r²SCAN+rVV10 predicts that a gain peak (mostly the O-H stretch of weakly hydrogen-bonded OH bonded to Si; the highest in wavenumber of 3 such) in the infrared difference spectrum (after less before, reacting groups only, field normal to the surface, 20 cm-1 line width) of the step O-MoOCl3* + H → O-MoOCl2* + HCl (earlier: MoOCl4 binds at O-H and loses Cl as HCl) on α-cristobalite SiO2(101) slab bearing 4.9 single silanols (≡Si-OH) per square nanometer of surface (1.6 nm² supercell) (remark: such values missed their lab check in r2SCAN+rVV10; the product may have lower forms) has a harmonic frequency ω of 3768 cm-1.